Calculated properties

| formula | space group | case | method | mean atomic volume [Å³ per atom] |
|---|---|---|---|---|
| Sr0.35Ba0.65WO4 | I41/a | substitutionally disordered alloy | DFT (r2SCAN) | 16.1 |